Simulation summary

Q: What does scalar-relativistic r2SCAN give for the Cl–Te pair (neutral atoms, isolated) (lowest electronic state found, positive if the Te end is positive)?
A: The dipole moment (2 Å apart) is -0.06 D and the dipole moment (2.2 Å apart) is 0.80 D.

Q: What does scalar-relativistic CCSD(T) give for the He–Mo pair (neutral atoms, isolated) (lowest electronic state found, relative to the separate atoms) (remark: not checked against measurements)?
A: The interaction energy (2.2 Å apart) is 0.401 eV, the interaction energy (2.4 Å apart) is 0.257 eV, the interaction energy (2.6 Å apart) is 0.164 eV, the interaction energy (2.8 Å apart) is 0.103 eV and the interaction energy (3 Å apart) is 0.063 eV.

Q: What does r2SCAN with HSE06 band edges give for Sb on Al's site in α-AlF3 (R-3c)?
A: The zero phonon line (electron capture at charge +1) is 6.34 eV, the relaxation energy (electron capture at charge +1) is 1.89 eV, the mean phonon energy (electron capture at charge +1) is 81 meV, the lower bound on the Huang Rhys factor (electron capture at charge +1) is 23.4, the classical barrier to nonradiative capture (electron capture at charge +1) is 2.61 eV and the emission width at 300 K (electron capture at charge +1) is 0.96 eV.

Task: estimate the r2SCAN + T-matrix and Boltzmann transport result for oxygen vacancies in monoclinic gallium sesquioxide (fourfold O site, neutral, 1e20 defects/cm³, averaged over directions) (remark: this method missed its lab check; a lower structure may have been missed; this charge state may not be the stable one).
Answer: lattice thermal conductivity at 200 K 23.2 W/(m K), lattice thermal conductivity at 400 K 11.5 W/(m K) and lattice thermal conductivity at 600 K 7.76 W/(m K)

Q: What does RPBE//r2SCAN+rVV10 give for a neutral Sb atom on P's site in pristine mixed-dimer-terminated InP(001)-2×4 (2.77 nm² cell) (remark: r2SCAN+rVV10 missed its lab check)?
A: The segregation energy from the seventh atomic layer to the top atomic layer (negative if favourable) is -0.86 eV, the segregation energy from the seventh atomic layer to the third atomic layer (negative if favourable) is -0.33 eV and the segregation energy from the seventh atomic layer to the fifth atomic layer (negative if favourable) is -0.10 eV.

Task: estimate the hybrid DFT (HSE06) result for w-AlN:Sc with Sc at 33.3% of cation sites, located in every other (0001) cation plane (stress-free, Al32Sc16N48 cell) (remark: the same calculation in r2SCAN+rVV10 missed its lab check).
Answer: optical permittivity perpendicular to c 4.79 and optical permittivity along c 4.86

Task: estimate the r2SCAN+rVV10 result for wurtzite AlN co-doped with Zn (16.7% of cation sites) and Hf (16.7% of cation sites) ((0001) film at +3% biaxial strain, one quasi-random Al32Zn8Hf8N48 cell).
Answer: mean Born effective charge of Al (perpendicular to c) 2.64 e, mean Born effective charge of Al (along c) 2.83 e, mean Born effective charge of Zn (perpendicular to c) 1.90 e, mean Born effective charge of Zn (along c) 2.01 e, mean Born effective charge of Hf (perpendicular to c) 3.60 e and mean Born effective charge of Hf (along c) 4.36 e

Q: What does transition-state theory on ωB97M-V//PBE0-D3(BJ) give for the gas-phase reaction Sn(NEtMe)2 → Sn(NHMe)(NEtMe) + C2H4 (remark: not checked against measurements)?
A: The log10 of the high-pressure rate constant in s⁻¹ (200 °C) is -16.3, the log10 of the high-pressure rate constant in s⁻¹ (300 °C) is -11.1 and the log10 of the high-pressure rate constant in s⁻¹ (400 °C) is -7.4.

Task: estimate the rev-vdW-DF2 result for C2H6/γ-TiAl(110) (Al-terminated) (remark: this method missed its lab check).
Answer: adsorption energy (negative if bound) -0.19 eV and formation energy (against CH4(g) and H2(g)) 0.52 eV

Task: estimate the B2GP-PLYP-D3(BJ)//ωB97X-D3(BJ) result for neutral loss of CO on electron ionization of gaseous Rh(SiH3)(CO)2 (products: Rh(SiH3)(CO)⁺ + CO + 2 e⁻) (remark: not checked against measurements).
Answer: thermochemical threshold energy at 0 K 9.61 eV

Q: What does BEEF-vdW on rev-vdW-DF2 geometries give for an ordered monolayer of the thiol C12H10S (R-SH → RS* + ½ H2, R = biphenyl-4-yl) on clean W(110) single-crystal surface (4.04 molecules per nm², 2 per cell) (remark: this kind of calculation missed its lab check; such changes were mostly too negative)?
A: The change in work function on coating is -1.55 eV.

Task: estimate the PBE0-D3(BJ) result for gaseous SiCl4(NHMe2).
Answer: dipole moment 6.41 D, HOMO energy -8.06 eV, calculated HOMO-LUMO gap 7.27 eV, zero-point energy 273.3 kJ/mol, standard entropy at 298 K 438 J/(mol K) and harmonic wavenumber of the strongest infrared band 473 cm-1